DFT results

H-covered Si0.5Ge0.5(100)-(2×1) in which both atoms of every dimer carry one H each, reaction Ge-H* + Ge2H6 → Ge-GeH2(GeH3)* + H2, 1.22 nm² cell, gas at 10 Pa / transition-state theory on r2SCAN+rVV10 (remark: not checked against measurements; one random arrangement of the alloy) / log10 of the prefactor of desorption of the gaseous product in s⁻¹ at 250 °C 12.1 / base-10 logarithm of the product desorption rate constant in s⁻¹ at 250 °C 12.6
rearranged form of amorphous SiO2 with F, after replacing 4.1 O per nm² by 2 F each, reaction O(surface) + 2 HF(g) → 2 F(surface) + H2O(g), 1.45 nm² cell / r2SCAN+rVV10 (remark: not checked against measurements; a rebuilt layer, which a real surface needn't reach; one patch of a glass that a learned potential made) / mean reaction energy between zero coverage and this coverage -1.01 eV / coverage-averaged reaction energy, 2.8 nm⁻² → this coverage -0.82 eV
IGZO (InGaZnO4) [P2/m], O_{i}-Al_{Ga} complex, Ga and Zn ordered in rows, charge +2 / r²SCAN / QTAIM charge of a single O atom 3.5 Å away from the defect centre -1.27 e / QTAIM charge of a single O atom 3.7 Å away from the defect centre -1.26 e / QTAIM charge of a single Zn atom 3.8 Å away from the defect centre 1.33 e / QTAIM charge of a single O atom 3.9 Å away from the defect centre -1.29 e / QTAIM charge of a single O atom 4.0 Å away from the defect centre -1.29 e / QTAIM charge of a single Zn atom 4.0 Å away from the defect centre 1.33 e
bare Mo(110), C atom (bonded to H, 2 C and Hf; C-C 1.42 to 1.47 Å, C-Hf 2.47 Å) of intact adsorbed HfCp2Me2, coverage 0.89 per nm² / r2SCAN+rVV10 (remark: partly dissociated, with a bond stretched by over 18%; at best metastable, as a reacted form is lower) / bonded C–H distance 1.09 Å / height above the topmost non-hydrogen atom of the adsorbate-free surface 3.4 Å
a regular O atom near the interface of amorphous Al2O3 on ZnO(11-20), 2.1 Å into the amorphous Al2O3 from interface 1, total charge +1, reaction: O-H → H on another O, sought towards the channel's middle / HISS (remark: one path at one site in one model; the bonds that change differ from those named; not checked against measurements) / forward reaction barrier 1.56 eV / barrier height for the reverse reaction 1.79 eV / reaction energy -0.23 eV
gallium phosphide (GaP), point defect As_{Ga}, charge +2, no free-carrier scattering, 1e20 defects/cm³ / HSE06 (partly with r2SCAN force constants) + T-matrix and Boltzmann transport (remark: the same calculation in r2SCAN missed its lab check on dopants that give free carriers) / mode-averaged phonon scattering rate at 0.5 THz due solely to defect-induced mass disorder 5e-05 ns⁻¹ / mode-averaged phonon scattering rate at 1 THz due solely to defect-induced mass disorder 0.00091 ns⁻¹ / mode-averaged phonon scattering rate at 1.5 THz due solely to defect-induced mass disorder 0.0059 ns⁻¹ / mode-averaged phonon scattering rate at 2 THz due solely to defect-induced mass disorder 0.029 ns⁻¹ / mode-averaged phonon scattering rate at 3 THz due solely to defect-induced mass disorder 0.52 ns⁻¹
a free-standing (010) film of 6 cation layers cut from polar orthorhombic (Pca21) ZrO2, polar axis c, with 2 × (O replaced by NH) on each face per 27 Å² cell / LDA on r2SCAN+rVV10 geometries (remark: not checked against measurements) / surface energy (mean of both faces, relative to the crystal and free NH3 and H2O at 0 K) 2.85 J/m^2 / relative energy ΔE with the bulk m-phase (P21/c) and isolated NH3 and H2O at 0 K as reference states 836.1 meV per cation / parent bulk phase energy with the monoclinic (P21/c) bulk set to zero 40.1 meV per cation / total-energy change per substitution of NH for O on the bare film, with uptake of NH3 and release of H2O (negative when energetically favoured) 0.774 eV
clean tungsten (110) surface, tetrakis(dimethylamido)hafnium adsorbed on a full inhibitor layer of acetic acid (bound by AcOH → C2H3O2* + ½ H2; 7.4 per nm²), less one molecule per cell,, 1.48 nm² cell / optB88-vdW//r2SCAN+rVV10 (remark: not checked against measurements) / adsorption energy of the intact molecule, negative when bound -0.70 eV
silicon (100) surface, 2×1 dimer reconstruction, with one hydrogen atom on each dimer atom, reaction SnCl4 → SnCl3* + Cl*, 1.18 nm² cell / r2SCAN+rVV10 (remark: this method missed its lab check on barriers) / activation barrier relative to the adsorbed state 1.69 eV / ΔE‡ relative to the separated reactants 1.31 eV
InP(110) at zero adsorbate coverage, etch step *InF + F2(g) → *InF-F + F (on 1 P) (F2 splitting its F-F bond; once the site has reacted with 1 F2), 1.47 nm² cell / rev-vdW-DF2//r2SCAN+rVV10 (remark: not checked against measurements; a barrierless path may exist; a higher saddle may lie on the way; a lower path may exist; the saddle covers only a later part of the step; the saddle covers only part of the step) / energy barrier for the back reaction 0.08 eV
AlH(CH3)2 + HCOOH → AlH(HCOO)(CH3) + CH4 (gas-phase protonolysis) / ωB97X-D3(BJ) / r_Al–O (new bond in product 1) 1.93 Å / Mayer bond index for the Al-O bond formed in the first product 1.19 / first product's Hirshfeld charge on aluminum 0.52 e / length of the new hydrogen–carbon bond in the second reaction product 1.10 Å / Mayer bond order of the second product's new hydrogen–carbon bond 1.00
Sb-doped tetragonal (P42/nmc) Hf0.5Zr0.5O2 with Sb on 18.8% of cation sites and compensating vacancies on 4.69% of O sites, stress-free, one quasi-random Hf13Zr13Sb6O61 cell / r2SCAN+rVV10 (remark: the tetragonal cell is distorted, and is tetragonal only on average) / cell volume normalised by the number of cation sites 34.28 Å³